First-principles data

Crystal	System	Functional	Remark	Ruthenium 3d5/2 electron binding energy below the Fermi level after calibration against a single experimental peak [eV]	XPS chemical shift of Ru 3d5/2 from the substrate component [eV]
adsorbate-free Ru(0001)	surface Ru atom (bonded to 9 Ru, and to Cl of the adsorbate; level with the adsorbate-free surface's top heavy atom; one of 7 alike) beside the adsorbed product of the step TiCl4 → TiCl3* + Cl*, adsorption density 0.99 nm⁻²	RPBE ΔSCF on r²SCAN+rVV10 geometries	its lab check passed, but had no case like this; the product may have lower forms	279.69	-0.30